Relaxed structures from a DFT study of these cases:
- bis(ethylcyclopentadienyl)ruthenium adsorbed on a full inhibitor layer of aniline (bound by aniline + OH* → C6H6N* + H2O; 4.9 per nm²) on hydroxylated wurtzite ZnO(0001), with 5.6 bridging OH per nm²
- the reaction [C6H6N]* + Ru(EtCp)2 → EtCp* + [C6H6N]Ru(EtCp) (Ru(EtCp)2 = bis(ethylcyclopentadienyl)ruthenium) at a full inhibitor layer of aniline (bound by aniline + OH* → C6H6N* + H2O; 4.9 per nm²) on hydroxylated wurtzite ZnO(0001), with 5.6 bridging OH per nm²
- the reaction Ru(EtCp)2 → Ru(EtCp)* + EtCp* (Ru(EtCp)2 = bis(ethylcyclopentadienyl)ruthenium) at a full inhibitor layer of aniline (bound by aniline + OH* → C6H6N* + H2O; 4.9 per nm²) on hydroxylated wurtzite ZnO(0001), with 5.6 bridging OH per nm²
- the reaction O-H* + Ru(EtCp)2 → O-Ru(EtCp)* + EtCpH (Ru(EtCp)2 = bis(ethylcyclopentadienyl)ruthenium) at a full inhibitor layer of aniline (bound by aniline + OH* → C6H6N* + H2O; 4.9 per nm²) on hydroxylated wurtzite ZnO(0001), with 5.6 bridging OH per nm²
- bis(ethylcyclopentadienyl)ruthenium adsorbed on a full inhibitor layer of aniline (bound by aniline + OH* → C6H6N* + H2O; 4.9 per nm²), less one molecule per cell, on hydroxylated wurtzite ZnO(0001), with 5.6 bridging OH per nm²
- the reaction O-H* + Ru(EtCp)2 → O-Ru(EtCp)* + EtCpH (Ru(EtCp)2 = bis(ethylcyclopentadienyl)ruthenium) at a full inhibitor layer of aniline (bound by aniline + OH* → C6H6N* + H2O; 4.9 per nm²), less one molecule per cell, on hydroxylated wurtzite ZnO(0001), with 5.6 bridging OH per nm²
- the reaction [C6H5N]H* + Ru(EtCp)2 → [C6H5N]Ru(EtCp)* + EtCpH (Ru(EtCp)2 = bis(ethylcyclopentadienyl)ruthenium) at a full inhibitor layer of aniline (bound by aniline + OH* → C6H6N* + H2O; 4.9 per nm²), less one molecule per cell, on hydroxylated wurtzite ZnO(0001), with 5.6 bridging OH per nm²
- the reaction Ru(EtCp)2 → Ru(EtCp)* + EtCp* (Ru(EtCp)2 = bis(ethylcyclopentadienyl)ruthenium) at a full inhibitor layer of aniline (bound by aniline + OH* → C6H6N* + H2O; 4.9 per nm²), less one molecule per cell, on hydroxylated wurtzite ZnO(0001), with 5.6 bridging OH per nm²

They can include metastable forms and reference structures, such as a clean host or a free molecule. Learned potentials proposed many of the starting structures, and made any amorphous part.

A slab (C56H69N7O65RuZn64), relaxed in r2SCAN+rVV10 with the first 72 atoms held:
262
Lattice="12.9027 0 0 -6.4513 11.174 0 0 0 35" pbc="T T F"
H -0.041 1.796 6
H 6.411 1.796 6
H -1.653 4.59 6
H 4.798 4.59 6
H -3.266 7.383 6
H 3.185 7.383 6
H -4.879 10.177 6
H 1.572 10.177 6
O -0.044 1.796 6.964
O 3.194 1.811 6.997
O 6.407 1.796 6.964
O 9.645 1.811 6.997
O -1.657 4.589 6.964
O 1.581 4.605 6.997
O 4.794 4.589 6.964
O 8.033 4.605 6.997
O -3.27 7.383 6.964
O -0.032 7.398 6.997
O 3.182 7.383 6.964
O 6.42 7.398 6.997
O -4.883 10.176 6.964
O -1.644 10.192 6.997
O 1.569 10.176 6.964
O 4.807 10.192 6.997
Zn 4.696 0.817 7.592
Zn 11.148 0.817 7.592
Zn 1.662 0.919 7.625
Zn 8.113 0.919 7.625
Zn 3.084 3.61 7.592
Zn 9.535 3.61 7.592
Zn 0.049 3.712 7.625
Zn 6.5 3.712 7.625
Zn 1.471 6.404 7.592
Zn 7.922 6.404 7.592
Zn -1.564 6.506 7.625
Zn 4.887 6.506 7.625
Zn -0.142 9.197 7.592
Zn 6.309 9.197 7.592
Zn -3.177 9.299 7.625
Zn 3.275 9.299 7.625
O 1.54 0.836 9.559
O 7.991 0.836 9.559
O 4.808 0.884 9.586
O 11.26 0.884 9.586
O -0.073 3.629 9.559
O 6.379 3.629 9.559
O 3.196 3.677 9.586
O 9.647 3.677 9.586
O -1.686 6.423 9.559
O 4.766 6.423 9.559
O 1.583 6.471 9.586
O 8.034 6.471 9.586
O -3.298 9.216 9.559
O 3.153 9.216 9.559
O -0.03 9.264 9.586
O 6.421 9.264 9.586
Zn 3.163 1.796 10.166
Zn 9.615 1.796 10.166
Zn 1.551 4.59 10.166
Zn 8.002 4.59 10.166
Zn -0.062 7.383 10.166
Zn 6.389 7.383 10.166
Zn -1.675 10.177 10.166
Zn 4.776 10.177 10.166
Zn -0.034 1.787 10.272
Zn 6.417 1.787 10.272
Zn -1.647 4.58 10.272
Zn 4.804 4.58 10.272
Zn -3.26 7.374 10.272
Zn 3.191 7.374 10.272
Zn -4.873 10.168 10.272
Zn 1.578 10.168 10.272
O 9.557 1.794 12.104
O 1.478 4.616 12.149
O -0.033 7.356 12.137
O 6.352 7.417 12.149
O 4.836 10.219 12.138
O -0.036 1.814 12.227
O 3.17 1.797 12.165
O 6.407 1.792 12.223
O 4.774 4.53 12.208
O -1.675 4.561 12.214
O 7.958 4.604 12.158
O -3.271 7.342 12.216
O 3.258 7.387 12.196
O 1.596 10.081 12.198
O -4.852 10.197 12.229
O -1.652 10.164 12.192
Zn 8.02 0.787 12.763
Zn 4.776 0.876 12.809
Zn 11.186 0.909 12.754
Zn 9.578 3.642 12.759
Zn 3.086 3.681 12.782
Zn -1.615 6.43 12.822
Zn 1.618 6.48 12.797
Zn 7.944 6.474 12.779
Zn -3.269 9.206 12.819
Zn -0.036 9.186 12.826
Zn 3.274 9.25 12.835
Zn 1.573 0.891 12.892
Zn -0.068 3.66 12.938
Zn 6.396 3.654 12.896
Zn 4.817 6.388 12.865
Zn 6.41 9.264 12.858
O 7.976 0.59 14.674
O 11.016 1.068 14.677
O 9.509 3.623 14.709
O 2.902 3.758 14.721
O 1.818 6.647 14.726
O 7.847 6.568 14.745
O 4.83 0.865 14.833
O 4.844 6.186 14.8
O -1.563 6.433 14.767
O -3.224 9.1 14.803
O -0.07 9.131 14.818
O 3.441 9.321 14.77
O 6.501 9.333 14.825
O 1.587 0.958 14.866
O -0.175 3.647 14.921
O 6.405 3.633 14.881
Zn -1.661 10.145 15.16
Zn 6.543 1.723 15.415
Zn 9.358 1.814 15.425
Zn 8.009 4.702 15.358
Zn -3.272 7.214 15.356
Zn 1.668 9.98 15.437
Zn 4.911 10.433 15.431
Zn -0.186 1.737 15.468
Zn 3.193 1.913 15.457
Zn 4.634 4.373 15.502
Zn -1.856 4.604 15.488
Zn 1.411 4.793 15.452
Zn 0.086 7.285 15.492
Zn 6.262 7.435 15.493
Zn 3.454 7.464 15.462
Zn -4.753 10.201 15.49
O 9.479 5.559 16.572
N 12.287 0.279 16.945
N 7.859 1.856 16.996
N 4.221 2.856 16.958
N 0.57 5.874 16.968
N 4.888 7.908 16.965
H 5.135 2.428 17.096
H -4.479 8.017 17.103
H 5.116 8.9 17.052
H -6.1 11.127 17.05
H -0.463 3.385 17.212
N 1.815 9.186 17.195
H -0.466 10.531 17.239
H 7.995 0.887 17.284
H 6.891 4.393 17.275
N -4.081 10.607 17.286
H 9.55 5.539 17.534
H 1.238 6.461 17.469
H 2.721 8.823 17.473
H 2.455 0.394 17.606
H 1.747 3.684 17.608
C -0.929 4.129 17.85
H 3.507 5.76 17.793
C -0.401 5.431 17.891
H 3.42 10.785 17.996
C -4.388 8.373 18.13
C 7.625 2.573 18.189
C 3.631 2.859 18.241
C 7.135 3.885 18.207
C -0.19 10.09 18.2
C 11.843 0.421 18.287
C 4.733 7.462 18.298
C 1.021 9.38 18.298
C 2.323 3.306 18.446
C -4.205 9.748 18.353
C 3.957 6.339 18.6
C 10.58 0.015 18.715
H 10.607 2.705 18.708
C -1.915 3.718 18.753
H 0.805 1.238 18.922
C -0.886 6.297 18.881
H -0.502 7.31 18.932
H 8.273 6.422 18.956
C -0.167 0.901 19.248
H 5.342 1.999 19.211
C 8.407 7.473 19.172
H 5.912 9.048 19.151
H -1.916 10.854 19.18
C 4.335 2.37 19.347
C -1.001 10.295 19.301
H 8.077 0.9 19.436
C 7.785 1.938 19.429
C 6.834 4.527 19.403
H 6.398 5.516 19.381
C 5.293 8.184 19.36
C 1.375 8.89 19.574
C 1.762 3.307 19.717
C -2.372 4.587 19.729
H 2.305 8.342 19.687
C -4.167 10.168 19.698
H 0.753 3.678 19.845
C -1.829 5.871 19.799
H 2.426 0.047 19.917
C 3.741 5.963 19.919
C 10.256 0.04 20.07
H 3.135 5.099 20.136
H 9.776 4.262 20.435
H 2.848 10.824 20.392
C -4.463 7.906 20.492
C -0.498 0.944 20.59
C 3.768 2.357 20.61
C 7.523 2.59 20.624
C 7.046 3.896 20.622
H -2.152 6.558 20.57
C -0.643 9.803 20.552
C 5.065 7.811 20.676
C 0.555 9.102 20.674
C -4.303 9.265 20.739
C 2.479 2.835 20.811
C 11.158 0.503 21.015
C 4.285 6.698 20.966
H 0.567 6.027 21.229
H 0.233 1.311 21.301
H 8.316 7.203 21.306
H 4.35 1.976 21.443
H -1.286 9.967 21.407
H 6.792 4.404 21.544
H 5.508 8.4 21.47
H 7.665 2.055 21.557
H 0.854 8.704 21.639
H 2.046 2.869 21.802
H -0.607 3.668 21.824
H -4.286 9.633 21.761
H 4.098 6.397 21.99
H 10.896 0.505 22.068
C 0.605 5.52 22.181
C -0.015 4.271 22.498
H -2.24 8.041 22.506
H 9.413 5.656 22.557
C 1.285 5.978 23.348
H 1.17 1.314 23.421
H 9.919 3.146 23.354
C -2.967 6.115 23.383
H 1.848 6.895 23.433
C -2.3 7.377 23.355
H 8.263 3.734 23.465
Ru -0.852 5.801 23.78
C 0.287 3.944 23.861
C 9.088 3.316 24.044
H -1.005 2.288 24.198
H 8.762 2.351 24.436
C 1.089 5.012 24.381
C 1.033 1.62 24.46
C -0.062 2.684 24.584
C -1.733 7.6 24.646
C -2.82 5.546 24.69
H 1.989 2.005 24.821
H 0.784 0.729 25.04
H -1.17 8.468 24.95
C 9.498 4.255 25.172
H 1.481 5.067 25.386
C -2.051 6.473 25.466
H -0.228 2.913 25.641
H 10.221 3.762 25.828
H 8.622 4.473 25.795
H -1.772 6.343 26.5

A slab (C56H69N7O65RuZn64), relaxed in r2SCAN+rVV10 with the first 72 atoms held:
262
Lattice="12.9027 0 0 -6.4513 11.174 0 0 0 35" pbc="T T F"
H -0.041 1.796 6
H 6.411 1.796 6
H -1.653 4.59 6
H 4.798 4.59 6
H -3.266 7.383 6
H 3.185 7.383 6
H -4.879 10.177 6
H 1.572 10.177 6
O -0.044 1.796 6.964
O 3.194 1.811 6.997
O 6.407 1.796 6.964
O 9.645 1.811 6.997
O -1.657 4.589 6.964
O 1.581 4.605 6.997
O 4.794 4.589 6.964
O 8.033 4.605 6.997
O -3.27 7.383 6.964
O -0.032 7.398 6.997
O 3.182 7.383 6.964
O 6.42 7.398 6.997
O -4.883 10.176 6.964
O -1.644 10.192 6.997
O 1.569 10.176 6.964
O 4.807 10.192 6.997
Zn 4.696 0.817 7.592
Zn 11.148 0.817 7.592
Zn 1.662 0.919 7.625
Zn 8.113 0.919 7.625
Zn 3.084 3.61 7.592
Zn 9.535 3.61 7.592
Zn 0.049 3.712 7.625
Zn 6.5 3.712 7.625
Zn 1.471 6.404 7.592
Zn 7.922 6.404 7.592
Zn -1.564 6.506 7.625
Zn 4.887 6.506 7.625
Zn -0.142 9.197 7.592
Zn 6.309 9.197 7.592
Zn -3.177 9.299 7.625
Zn 3.275 9.299 7.625
O 1.54 0.836 9.559
O 7.991 0.836 9.559
O 4.808 0.884 9.586
O 11.26 0.884 9.586
O -0.073 3.629 9.559
O 6.379 3.629 9.559
O 3.196 3.677 9.586
O 9.647 3.677 9.586
O -1.686 6.423 9.559
O 4.766 6.423 9.559
O 1.583 6.471 9.586
O 8.034 6.471 9.586
O -3.298 9.216 9.559
O 3.153 9.216 9.559
O -0.03 9.264 9.586
O 6.421 9.264 9.586
Zn 3.163 1.796 10.166
Zn 9.615 1.796 10.166
Zn 1.551 4.59 10.166
Zn 8.002 4.59 10.166
Zn -0.062 7.383 10.166
Zn 6.389 7.383 10.166
Zn -1.675 10.177 10.166
Zn 4.776 10.177 10.166
Zn -0.034 1.787 10.272
Zn 6.417 1.787 10.272
Zn -1.647 4.58 10.272
Zn 4.804 4.58 10.272
Zn -3.26 7.374 10.272
Zn 3.191 7.374 10.272
Zn -4.873 10.168 10.272
Zn 1.578 10.168 10.272
O 9.562 1.778 12.109
O 6.36 7.417 12.148
O -0.035 1.814 12.231
O 3.182 1.804 12.168
O 6.402 1.784 12.222
O 4.779 4.535 12.207
O -1.665 4.55 12.213
O 1.481 4.635 12.152
O 7.958 4.588 12.153
O -3.266 7.307 12.2
O -0.037 7.399 12.152
O 3.258 7.408 12.2
O 1.565 10.068 12.211
O -4.847 10.197 12.224
O -1.644 10.169 12.162
O 4.826 10.213 12.151
Zn 9.582 3.634 12.742
Zn 4.78 0.846 12.84
Zn 8.011 0.776 12.758
Zn 11.19 0.906 12.769
Zn 3.088 3.69 12.769
Zn -1.598 6.426 12.805
Zn 4.815 6.396 12.843
Zn 1.609 6.509 12.792
Zn 7.948 6.459 12.767
Zn -3.234 9.193 12.762
Zn 6.415 9.266 12.841
Zn 1.585 0.894 12.868
Zn 6.394 3.64 12.891
Zn -0.056 3.663 12.937
Zn -0.08 9.217 12.928
Zn 3.246 9.27 12.868
O 7.981 0.591 14.673
O 11.049 1.06 14.706
O 9.529 3.605 14.691
O 2.907 3.786 14.714
O 7.844 6.521 14.734
O 1.806 6.693 14.724
O -3.23 9.004 14.688
O 4.825 0.851 14.833
O 4.839 6.201 14.78
O -1.525 6.4 14.751
O 6.534 9.335 14.821
O 3.405 9.358 14.816
O 1.614 0.951 14.853
O -0.143 3.645 14.926
O 6.403 3.621 14.877
O -0.169 9.191 14.934
Zn -3.255 7.16 15.287
Zn 6.529 1.699 15.404
Zn 9.367 1.801 15.409
Zn 3.232 1.943 15.4
Zn 8.023 4.664 15.355
Zn 3.467 7.486 15.431
Zn -4.662 10.19 15.352
Zn 4.948 10.422 15.424
Zn -0.145 1.74 15.459
Zn 4.647 4.387 15.477
Zn -1.837 4.583 15.47
Zn 1.424 4.829 15.453
Zn 0.069 7.316 15.504
Zn 6.283 7.426 15.455
Zn 1.6 10.012 15.516
Zn -1.807 10.134 15.508
O 9.508 5.525 16.553
N 12.44 0.244 16.936
N 4.937 7.899 16.942
N -3.321 10.513 16.941
N 7.881 1.88 16.983
N 4.243 2.866 16.954
N 0.619 5.909 16.979
H -4.329 8.03 16.996
H -5.938 11.12 16.957
H 5.181 2.489 17.092
H 5.17 8.884 17.075
H -0.475 3.453 17.172
H 6.841 4.393 17.214
H 3.263 0.298 17.263
H 8.026 0.921 17.3
N 1.838 9.296 17.296
H 2.746 8.853 17.4
H 1.699 3.442 17.54
H 9.578 5.514 17.515
H 1.295 6.505 17.456
H 3.552 5.721 17.679
C -0.89 4.182 17.859
C -0.319 5.463 17.931
C -4.062 8.424 17.975
H -0.284 10.823 17.961
H 3.522 11.052 17.977
C 7.171 3.94 18.148
C -3.565 9.727 18.085
C 7.701 2.644 18.156
C 3.647 2.844 18.228
C 4.813 7.378 18.248
C 12.064 0.274 18.301
C 2.294 3.154 18.402
C 4.037 6.244 18.504
C 1.26 9.422 18.539
C 10.75 0.055 18.718
H 10.639 2.765 18.712
C -1.859 3.769 18.777
C 0.159 10.262 18.785
H 1.164 0.612 18.974
C -0.724 6.301 18.98
H 8.24 6.636 18.974
H -0.287 7.29 19.068
C -4.293 7.644 19.096
H 6.01 8.918 19.159
C 0.144 0.435 19.284
H 5.428 2.209 19.257
C 6.927 4.626 19.331
H 6.467 5.603 19.289
C 5.401 8.039 19.336
H 8.339 1.068 19.444
C 7.973 2.081 19.41
C 4.38 2.465 19.363
C -3.374 10.232 19.373
H 3.409 0.084 19.482
H 2.63 8.06 19.489
C 1.788 8.721 19.646
C 1.705 3.112 19.658
H 0.657 3.365 19.757
C -2.261 4.619 19.793
C 3.83 5.809 19.807
C -1.661 5.874 19.903
H 3.201 4.953 19.987
C -0.319 10.443 20.077
C 3.996 11.15 20.074
H -1.118 11.15 20.245
C -4.082 8.156 20.37
H 2.985 10.922 20.385
H 9.903 4.297 20.513
C -3.63 9.462 20.497
C -0.16 0.353 20.632
C 3.786 2.416 20.615
C 7.733 2.764 20.591
C 7.208 4.051 20.562
C 5.194 7.598 20.633
H -1.933 6.534 20.717
C 2.444 2.739 20.778
C 4.402 6.483 20.879
C 1.276 8.877 20.921
C 11.433 0.123 21.039
H -4.281 7.544 21.242
C 0.224 9.759 21.158
H 0.632 0.475 21.362
H 4.39 2.126 21.47
H 7.948 2.274 21.535
H 6.991 4.591 21.476
H 5.651 8.144 21.451
H -3.47 9.893 21.48
H -0.672 2.76 21.608
H 1.722 8.317 21.736
H 1.975 2.713 21.755
H 0.979 4.885 21.924
H 4.227 6.138 21.89
H 11.186 0.048 22.092
H -0.165 9.912 22.157
C -0.75 3.528 22.363
C 0.122 4.644 22.537
C -1.771 3.614 23.356
H 3.025 4.855 23.439
H 10.319 2.916 23.491
H -0.167 7.527 23.453
C -0.347 5.427 23.638
H 2.635 1.921 23.798
H 4.287 3.68 23.794
H 1.318 6.71 23.887
C -1.522 4.78 24.144
C 0.241 6.728 24.086
C 3.778 4.567 24.176
Ru 0.162 3.407 24.337
H 4.52 5.364 24.251
H 0.444 0.497 24.442
C 1.938 2.161 24.587
C 0.78 1.399 24.932
H -2.115 5.112 24.983
C 2.031 3.281 25.477
C 3.123 4.302 25.525
C -0.013 7.061 25.55
H -1.08 7.171 25.752
H 0.473 7.997 25.827
H 2.713 5.233 25.928
C 0.147 2.041 26.039
H 3.886 3.971 26.241
H 0.368 6.267 26.195
C 0.918 3.196 26.373
H -0.754 1.713 26.534
H 0.704 3.891 27.172

A slab (C56H69N7O65RuZn64), relaxed in r2SCAN+rVV10 with the first 72 atoms held:
262
Lattice="12.9027 0 0 -6.4513 11.174 0 0 0 35" pbc="T T F"
H -0.041 1.796 6
H 6.411 1.796 6
H -1.653 4.59 6
H 4.798 4.59 6
H -3.266 7.383 6
H 3.185 7.383 6
H -4.879 10.177 6
H 1.572 10.177 6
O -0.044 1.796 6.964
O 3.194 1.811 6.997
O 6.407 1.796 6.964
O 9.645 1.811 6.997
O -1.657 4.589 6.964
O 1.581 4.605 6.997
O 4.794 4.589 6.964
O 8.033 4.605 6.997
O -3.27 7.383 6.964
O -0.032 7.398 6.997
O 3.182 7.383 6.964
O 6.42 7.398 6.997
O -4.883 10.176 6.964
O -1.644 10.192 6.997
O 1.569 10.176 6.964
O 4.807 10.192 6.997
Zn 4.696 0.817 7.592
Zn 11.148 0.817 7.592
Zn 1.662 0.919 7.625
Zn 8.113 0.919 7.625
Zn 3.084 3.61 7.592
Zn 9.535 3.61 7.592
Zn 0.049 3.712 7.625
Zn 6.5 3.712 7.625
Zn 1.471 6.404 7.592
Zn 7.922 6.404 7.592
Zn -1.564 6.506 7.625
Zn 4.887 6.506 7.625
Zn -0.142 9.197 7.592
Zn 6.309 9.197 7.592
Zn -3.177 9.299 7.625
Zn 3.275 9.299 7.625
O 1.54 0.836 9.559
O 7.991 0.836 9.559
O 4.808 0.884 9.586
O 11.26 0.884 9.586
O -0.073 3.629 9.559
O 6.379 3.629 9.559
O 3.196 3.677 9.586
O 9.647 3.677 9.586
O -1.686 6.423 9.559
O 4.766 6.423 9.559
O 1.583 6.471 9.586
O 8.034 6.471 9.586
O -3.298 9.216 9.559
O 3.153 9.216 9.559
O -0.03 9.264 9.586
O 6.421 9.264 9.586
Zn 3.163 1.796 10.166
Zn 9.615 1.796 10.166
Zn 1.551 4.59 10.166
Zn 8.002 4.59 10.166
Zn -0.062 7.383 10.166
Zn 6.389 7.383 10.166
Zn -1.675 10.177 10.166
Zn 4.776 10.177 10.166
Zn -0.034 1.787 10.272
Zn 6.417 1.787 10.272
Zn -1.647 4.58 10.272
Zn 4.804 4.58 10.272
Zn -3.26 7.374 10.272
Zn 3.191 7.374 10.272
Zn -4.873 10.168 10.272
Zn 1.578 10.168 10.272
O 9.559 1.775 12.107
O 6.36 7.42 12.149
O 4.828 10.212 12.149
O -0.032 1.813 12.232
O 3.182 1.805 12.17
O 6.401 1.78 12.223
O -1.665 4.547 12.212
O 4.779 4.538 12.206
O 1.478 4.635 12.152
O 7.959 4.588 12.152
O -3.267 7.313 12.202
O -0.034 7.401 12.15
O 3.259 7.402 12.199
O 1.564 10.065 12.211
O -4.847 10.199 12.224
O -1.647 10.172 12.164
Zn 9.581 3.629 12.74
Zn 8.01 0.772 12.761
Zn 11.19 0.905 12.763
Zn 3.088 3.691 12.767
Zn -1.596 6.425 12.791
Zn 4.817 6.397 12.847
Zn 1.609 6.508 12.795
Zn 7.945 6.459 12.761
Zn -3.236 9.199 12.771
Zn 6.418 9.268 12.845
Zn 4.777 0.846 12.85
Zn 1.588 0.894 12.875
Zn 6.393 3.637 12.886
Zn -0.055 3.661 12.939
Zn -0.084 9.219 12.93
Zn 3.248 9.265 12.858
O 7.98 0.579 14.677
O 11.043 1.061 14.697
O 9.529 3.597 14.687
O 2.908 3.795 14.711
O -1.525 6.399 14.736
O 7.847 6.518 14.731
O 1.806 6.694 14.727
O -3.234 9.013 14.7
O 4.817 0.856 14.846
O 4.849 6.208 14.785
O 3.414 9.348 14.803
O 6.537 9.341 14.825
O 1.619 0.953 14.861
O -0.146 3.64 14.932
O 6.406 3.618 14.868
O -0.18 9.195 14.935
Zn 8.029 4.661 15.343
Zn -3.256 7.158 15.253
Zn 6.531 1.698 15.401
Zn 9.365 1.794 15.412
Zn 3.229 1.961 15.41
Zn 3.471 7.481 15.44
Zn -4.667 10.191 15.377
Zn 4.938 10.423 15.418
Zn -0.147 1.73 15.456
Zn 4.653 4.398 15.48
Zn -1.834 4.581 15.457
Zn 1.42 4.829 15.452
Zn 0.065 7.32 15.499
Zn 6.296 7.431 15.466
Zn 1.61 9.992 15.501
Zn -1.814 10.139 15.533
O 9.533 5.523 16.545
N 12.397 0.248 16.93
N 4.95 7.92 16.942
N 7.881 1.882 16.981
N 4.255 2.905 16.953
N 0.603 5.907 16.972
H 5.177 8.912 17.032
N -3.329 10.538 16.965
H -5.991 11.101 17.013
H 5.183 2.498 17.068
H 3.212 0.346 17.225
H -0.459 3.437 17.216
H 6.901 4.423 17.155
H -3.846 7.917 17.209
H 8.016 0.928 17.316
N 1.839 9.222 17.263
H 1.277 6.516 17.438
H 2.751 8.804 17.416
H 9.588 5.485 17.508
H 1.77 3.644 17.651
H -0.34 10.704 17.722
H 3.589 5.778 17.806
C -0.865 4.169 17.907
C -0.322 5.463 17.939
H 3.521 10.81 17.982
C 7.71 2.671 18.137
C 7.227 3.985 18.098
C -3.862 8.462 18.148
C -3.616 9.838 18.157
C 11.965 0.399 18.276
C 3.707 2.924 18.252
C 4.857 7.458 18.273
C 2.386 3.317 18.483
C 1.206 9.395 18.472
C 4.091 6.335 18.597
C 0.062 10.201 18.603
C 10.689 0.03 18.699
H 10.706 2.746 18.818
H 0.948 1.171 18.905
C -1.804 3.756 18.855
C -0.741 6.322 18.965
H -0.341 7.33 19.01
H 6.09 9.025 19.086
C -0.033 0.861 19.233
H 5.488 2.185 19.201
H 6.608 5.716 19.188
C 7.017 4.717 19.259
H 8.597 6.702 19.274
C -4.132 7.77 19.316
C 5.478 8.16 19.316
H 2.925 0.392 19.426
C 7.938 2.122 19.407
C 4.465 2.504 19.353
C -3.701 10.497 19.387
H 8.243 1.089 19.468
H 2.577 8.157 19.583
C 1.695 8.782 19.648
C 1.854 3.312 19.766
C -0.527 10.414 19.841
H 0.83 3.634 19.91
C -2.196 4.617 19.867
C -1.641 5.895 19.924
C 3.933 5.946 19.92
H -1.378 11.074 19.911
C 10.36 0.079 20.052
H 3.322 5.09 20.154
H 2.94 10.896 20.374
C 7.271 4.16 20.504
C -4.189 8.434 20.535
C -0.367 0.923 20.573
C 3.927 2.486 20.631
C 7.726 2.847 20.568
H 9.995 4.288 20.614
C 5.307 7.774 20.637
C -3.981 9.806 20.557
H -1.912 6.571 20.724
C 2.616 2.891 20.852
C 4.529 6.665 20.948
C 1.085 8.98 20.874
C 11.273 0.524 20.997
C -0.028 9.81 20.99
H 0.369 1.282 21.283
H 7.075 4.733 21.403
H 0.796 5.991 21.369
H -4.409 7.892 21.447
H 5.785 8.354 21.418
H 4.548 2.155 21.457
H 7.906 2.37 21.526
H -4.034 10.354 21.493
H 1.493 8.49 21.752
H 2.201 2.911 21.852
H -0.542 3.695 21.851
H 11.008 0.544 22.048
H 4.382 6.358 21.978
H -0.494 9.988 21.951
C 0.749 5.468 22.312
H 9.517 5.86 22.537
H -1.973 8.153 22.549
C 0.041 4.253 22.569
H 9.824 3.319 23.323
H 8.204 4.008 23.413
C -2.848 6.267 23.381
C -2.1 7.483 23.386
H 1.035 1.257 23.457
C 1.395 5.859 23.523
H 2.016 6.731 23.658
Ru -0.768 5.812 23.845
C 0.249 3.882 23.937
C 8.992 3.531 23.999
H -1.151 2.298 24.145
H 8.599 2.584 24.372
C 0.826 1.505 24.499
C 1.087 4.886 24.523
C -0.212 2.625 24.6
C -2.778 5.68 24.686
C -1.562 7.66 24.697
H 0.477 0.598 24.996
H 1.768 1.805 24.963
H -0.962 8.492 25.029
C 9.439 4.431 25.144
H 1.436 4.891 25.544
C -1.979 6.551 25.495
H -0.428 2.828 25.653
H 10.111 3.883 25.812
H 8.567 4.704 25.75
H -1.751 6.401 26.54
